Within r²SCAN, the (13-1) surface of SnSi9 (Cc) (remark: may be polar) is found to have a surface energy σ of 1.39 J/m2.
The (010) face of potassium sodium aluminum oxide KNa10Al11O22 (Cm) was studied in r²SCAN, where its surface energy σ equals 1.13 J/m2.